First-principles data

SrCuInSe3 (space group P2_1/m, #11), (0 1 0)-oriented surface, 10.1 Å slab by HISS+SOC -> theoretical energy band gap 2.34 eV
TiCo4Ge6, (100) film, about 9 Å thick (on the ordered crystal's own axes), with Ir for the outermost Co by r2SCAN -> density of states N(E) averaged over approximately EF ± 0.2 eV 0.574 states/eV per atom
HfZrVSe6 (space group R3, #146) by r2SCAN+rVV10 -> theoretical energy band gap 0.00 eV
U2N3 (space group P-3m1), P substituting for N (4-fold site), 1 in 18 by HSE03 -> net μ_spin per cell 18 Bohr magnetons, maximum spin magnetic moment on a single atom 1.426 Bohr magnetons
Sr2Cu2Zn (space group Immm, #71), (1 0 0)-oriented surface, 8.5 Å slab by r2SCAN -> density of states N(E) averaged over approximately EF ± 0.2 eV 0.616 states/eV per atom
CaSCl (space group C2/m, #12) by rev-vdW-DF2 -> cell volume per atom 23.2 A^3/atom
MoRu7 (space group P-6m2, #187), (11-20)-oriented surface, 5.4 Å slab by PBEsol -> E_surf 3.58 J/m2
LaPd4Ag2 (space group I4/mmm, #139), substitutional indium on the silver site, 1 in every 8 substituted by r2SCAN -> unit cell dimension a 6.864 Å, cell length c 5.453 Å, avg. dopant–NN distance (10 neighbors) 2.806 Å, atomic volume change ΔΩ/Ω0 0.620 %